compound, symmetry, system, theory, result
zirconium titanium nitride Zr₃TiN₄, #12, "O-for-N substitution (O_N) (next to 2 Ti and 4 Zr), 12.5% O-doped", MS1, average DOS within approximately ±0.4 eV of the Fermi level 0.352 states/eV per atom
nickel zinc antimonide Ni₉Zn₂Sb, #123, -, PBEsol, average DOS within approximately ±0.4 eV of the Fermi level 1.060 states/eV per atom; spin polarization near E_F -29.63 %; largest local spin magnetic moment μ_spin 0.429 μ_B